We ran r²SCAN+rVV10 on a shorted metal-ferroelectric-metal structure of Pca2_1 Hf₀.₅Zr₀.₅O₂(001) with W(110) as top and bottom electrodes (8 cation planes thick, ordered alloy, at -2% biaxial strain, bcc W strained to fit the film, abrupt single-domain model, polarization counted from cubic fluorite, at the interface that the polarization points toward) (remark: not checked against measurements) and found that its areal density of contacts from the film's Hf to the electrode's W is 17.1 per nm², its shortest length of contacts from the film's Hf to the electrode's W is 2.84 Å and its mean length of contacts from the film's Hf to the electrode's W is 3.34 Å.